DFT results

Calculations on NF₃ adsorbed on hydroxylated α-quartz SiO₂(0001) with 9.7 geminal OH groups per nm² (associative (non-dissociative) adsorption at 0.70 nm⁻²) with HSE06-D3//r2SCAN+rVV10 (remark: the same calculation in r2SCAN+rVV10 missed its lab check) yield an adsorption energy, defined as E(adsorbate/surface) − E(surface) − E(free adsorbate) of -0.12 eV.

With RPBE-D3//r2SCAN+rVV10, we obtain for BCl₃ on defective single-layer MoS₂ (unsupported), with 1 in 16 S sites of the top S layer vacant (associative (non-dissociative) adsorption at 0.72 nm⁻²) (remark: not checked against measurements) an adsorption energy, defined as E(adsorbate/surface) − E(surface) − E(free adsorbate) of -0.41 eV.

Calculations on H₂ on Ir(111) with 6.8 preadsorbed I atoms per nm² (cell cross-section 1.03 nm^2) with optB88-vdW//rev-vdW-DF2 (remark: the same calculation in rev-vdW-DF2 missed its lab check on clean surfaces; an adsorbed state may be short-lived) yield an energy of adsorption (negative = exothermic) of -0.07 eV and a change in adsorption energy relative to the clean surface (positive = weaker binding) of -0.01 eV.

Calculations on aniline adsorbed on chlorinated monoclinic HfO2(-111), with 2.3 terminal Cl and 6.9 bridging Cl per nm² (associative (non-dissociative) adsorption at 0.76 nm⁻²) with RPA@PBEsol//r2SCAN+rVV10 (remark: not checked against measurements) yield an adsorption energy, defined as E(adsorbate/surface) − E(surface) − E(free adsorbate) of -0.56 eV.

With HSE06-D3//r2SCAN+rVV10, we obtain for Hf(MeCp)2Me(OMe) adsorbed on amorphous Si2N2O with 1.7 NH2, 3.4 OH and 3.4 NH per nm² (coverage 0.85 per nm², intact) (remark: not checked against measurements; one small patch, and a learned potential made the glass; the surface is metastable, as it has a lower form) an adsorption energy, defined as E(adsorbate/surface) − E(surface) − E(free adsorbate) of -1.23 eV.

With RPBE-D3//r2SCAN+rVV10, we obtain for Al(tBu)3 adsorbed on hydroxylated α-Al2O3(0001), with 15.3 bridging OH per nm² (associative (non-dissociative) adsorption at 0.73 nm⁻²) (remark: not checked against measurements; a bond of the surface opens) an adsorption energy, defined as E(adsorbate/surface) − E(surface) − E(free adsorbate) of -0.85 eV.

Calculations on benzotriazole adsorbed on bare monoclinic WO3(001) (associative (non-dissociative) adsorption at 0.92 nm⁻²) with HSE06-D3//r2SCAN+rVV10 yield an adsorption energy, defined as E(adsorbate/surface) − E(surface) − E(free adsorbate) of -1.36 eV.

Calculations on PH₃ adsorbed on silicon (100)-(2×1) terminated with one F per dimer atom (associative (non-dissociative) adsorption at 0.85 nm⁻²) with HSE06-D3//r2SCAN+rVV10 (remark: not checked against measurements) yield an adsorption energy, defined as E(adsorbate/surface) − E(surface) − E(free adsorbate) of -0.36 eV.